Calculated properties

monoclinic HfO2 (P21/c), La on Hf's site next to Nb on Hf's site, charge +2, spin 1, about C1 symmetry, nucleus: O with 2 Hf at 2.04 to 2.09 Å, 1 O at 2.09 Å and 1 La at 2.35 Å, 6.05 Å from the atom with the most spin / r2SCAN on HSE06 geometries (remark: in a test radical the isotropic part was over 25% off the all-electron value) / isotropic ¹⁷O hyperfine coupling a -39.0 MHz / axial ¹⁷O hyperfine coupling b (A∥ = a + 2b) -36.7 MHz
α-Al2O3 (R-3c), La on Al's site next to La on Al's site, charge -1, spin 1/2, about C1 symmetry, nucleus: O with 3 Al at 1.79 to 1.98 Å and 1 La at 2.20 Å, 2.2 Å from the atom with the most spin / DD-PBE0 on HSE06 geometries / isotropic ¹⁷O hyperfine coupling a -44.9 MHz / axial ¹⁷O hyperfine coupling b (A∥ = a + 2b) -6.50 MHz / quadrupole coupling eQVzz/h of ¹⁷O 3.77 MHz / net spin on the atom (in its Voronoi cell) 0.098 electrons